Simulation summary

DFT-PBE run on ordered Sn0.1Ge0.7Si0.2 (R3m, No. 160), (0001)-plane biaxial strain: +2% finished: εzz (z normal to the (0001) plane) = -0.765 %
PBE+D3(BJ) run on Pt2SnS6 (P-31m, No. 162), (0001)-plane biaxial strain: +2% finished: εzz (z normal to the (0001) plane) = -2.861 %
DFT-PBE run on rhombohedral Cr2Se3, (0001)-plane biaxial strain: -1.2% finished: εzz (z normal to the (0001) plane) = 1.055 %
rev-vdW-DF2 run on Ge2Al2Te5 (P-3m1, No. 164), (0001)-plane biaxial strain: +2.4% finished: εzz (z normal to the (0001) plane) = -2.033 %
PBE+D3(BJ) run on ordered GaTe0.25Se0.5S0.25 (R3m, No. 160), (0001)-plane biaxial strain: +3% finished: εzz (z normal to the (0001) plane) = -2.091 %
DFT-PBE run on D019 Fe3Sn (P63/mmc), +0.5% biaxial strain in the (0001) plane finished: εzz (z normal to the (0001) plane) = -0.358 %
DFT (r2SCAN) run on InBNSb (P3m1, No. 156), (0001)-plane biaxial strain: +1.2% finished: εzz (z normal to the (0001) plane) = -0.351 %
PBE+D3(BJ) run on Zn3In2S6 (P3m1), +2.4% biaxial strain in the (0001) plane finished: εzz (z normal to the (0001) plane) = -2.121 %
DFT-PBEsol run on AlBiO3 (R3m, No. 160), (0001)-plane biaxial strain: +0.5% finished: εzz (z normal to the (0001) plane) = -0.144 %
PBE+D3(BJ) run on Sn3S5Se (P3m1, No. 156), (0001)-plane biaxial strain: -0.75% finished: εzz (z normal to the (0001) plane) = 0.688 %
DFT-PBE run on ordered Mg0.5Zn0.5O (P3m1, No. 156), (0001)-plane biaxial strain: +1% finished: εzz (z normal to the (0001) plane) = -1.080 %
PBE+D3(BJ) run on BiSbTe2 (P3m1, No. 156), (0001)-plane biaxial strain: -1.2% finished: εzz (z normal to the (0001) plane) = 1.302 %
DFT-PBEsol run on GeSi3C3Sn (P3m1, No. 156), (0001)-plane biaxial strain: -1.5% finished: εzz (z normal to the (0001) plane) = 0.681 %
rev-vdW-DF2 run on TaCrS2Se2 (P3m1, No. 156), (0001)-plane biaxial strain: -1.5% finished: εzz (z normal to the (0001) plane) = 0.611 %
DFT (LDA) run on Sn6CuAg5 (P-3m1, No. 164), (0001)-plane biaxial strain: -1% finished: εzz (z normal to the (0001) plane) = 0.714 %
DFT-PBEsol run on ordered In0.5GaAl0.5O3 (R3, No. 146), (0001)-plane biaxial strain: -1.5% finished: εzz (z normal to the (0001) plane) = 1.172 %